Compound & Space group & System & Method & Remark & Energy of substitution [eV] \\
\hline
RuO2 & P42/mnm & Rh substituting for Ru, 1 in 8 & PET-OMat-S (machine-learned potential) & - & 0.47 \\
Ti$_3$B$_4$ & C2/m, #12 & substitutional Na on the Ti site (Na$_\text{Ti}$) (7-fold site), 1 in 15 & DFT-HSE06 & - & 5.53 \\
cadmium orthostannate & Pbam, #55 & substitutional Li on the Cd site (Li$_\text{Cd}$), 1 in 8 & DFT (LDA) & doubtful: it includes the strain energy of another functional's geometry & 0.20 \\
CeZn$_2$Al$_2$ & I4/mmm, #139 & substitutional Cd on the Zn site (Cd$_\text{Zn}$), 1 in 10 & DFT-HSE06 & doubtful: it includes the strain energy of another functional's geometry & 0.47 \\
Tl$_4$PbTe$_3$ & I4/mcm, #140 & substitutional Sb on the Te site (Sb$_\text{Te}$) (8-fold site), 1 in 12 & DFT-r2SCAN & doubtful & 1.40 \\
Ba2ScIrO6 & Fm-3m & Br substituting for O, 1 in 18 & optPBE-vdW & doubtful: it includes the strain energy of another functional's geometry & 3.66 \\
TaNb2Mo5 & I4/mmm & Hf substituting for Nb, 1 in 8 & r2SCAN+SOC & doubtful: it includes the strain energy of another functional's geometry & 0.28 \\
alpha-quartz germania & P3$_1$21, #152 & substitutional Zn on the Ge site (Zn$_\text{Ge}$), 1 in 9 & DFT-r2SCAN & - & 5.56 \\
CaRhSi & P4/nmm, #129 & substitutional In on the Si site (In$_\text{Si}$), 1 in 8 & DFT (LDA) & doubtful: it includes the strain energy of another functional's geometry & 1.19 \\
K$_2$SrThSe$_4$ & P2/m, #10 & substitutional La on the Th site (La$_\text{Th}$), 1 in 4 & DFT-PBEsol & - & 1.16 \\
clinopyroxene NaInGe$_2$O$_6$ & - & substitutional P on the O site (P$_\text{O}$) (2-fold site), 1 in 24 & DFT-HSE06 & - & 5.27 \\
Sr$_2$Pt$_4$Ga$_3$Sn & P-4m2, #115 & substitutional Pb on the Sn site (Pb$_\text{Sn}$), 1 in 4 & r2SCAN+SOC & - & 0.82 \\